{"compound": "ordered Sn0.125Si0.875C", "space_group": "No. 156", "method": "HSE06@PBE", "calculated smallest direct gap [eV]": 3.534}
{"compound": "BiSbSTe2", "space_group": "No. 8", "system": "+1.6% biaxial strain in the (100) plane", "method": "HSE06@PBE", "calculated smallest direct gap [eV]": 0.231}
{"compound": "Sr2SnZrO6", "space_group": "No. 38", "method": "HSE06@PBE", "calculated smallest direct gap [eV]": 4.401}
{"compound": "Na4H3F", "space_group": "No. 221", "system": "-0.5% uniaxial strain along [110]", "method": "PBEsol", "calculated smallest direct gap [eV]": 4.567}
{"compound": "ordered Si2.5Ge0.5N4", "space_group": "No. 6", "system": "-0.75% uniaxial strain along [100]", "method": "PBEsol", "calculated smallest direct gap [eV]": 4.146}
{"compound": "ordered WS0.5Se0.5Te", "space_group": "No. 156", "system": "-3% biaxial strain in the (0001) plane", "method": "LDA", "calculated smallest direct gap [eV]": 1.225}
{"compound": "CdHfAs2O8", "space_group": "No. 119", "system": "-0.8% biaxial strain in the (001) plane", "method": "PBE", "calculated smallest direct gap [eV]": 3.129}
{"compound": "BaCa3O4", "space_group": "C2/m", "method": "r2SCAN+rVV10", "calculated smallest direct gap [eV]": 3.458}